Calculated properties

Crystal	Space group	Theory	Lowest zone-centre optic mode frequency (negative when imaginary) [cm⁻¹]
orthorhombic PbZnSnTe₃	Imm2	DFT-LDA	-83.49